Simulation summary

[r2SCAN ΔSCF on r2SCAN+rVV10 geometries] clean W(110) surface, surface W atom (bonded to 2 H and 10 W, and to 2 B of the adsorbate; 0.1 Å above the adsorbate-free surface's top heavy atom) beside reacted B2H6 (split into BH3 (on W), BH2 (on W) and H (on W)), adsorbed at a surface density of 0.88 × 10¹⁴ per cm² (remark: its lab check passed, but had no case like this; other products may be lower): core-level W 4f7/2 binding energy (from the Fermi level, calibrated to one measured line) = 31.44 eV, core-level W 4f7/2 binding-energy shift (relative to the substrate's own line) = 0.05 eV, initial-state part of the W 4f7/2 shift (relative to the substrate's own line) = 0.18 eV, final-state (screening) part of the W 4f7/2 shift (relative to the substrate's own line) = -0.13 eV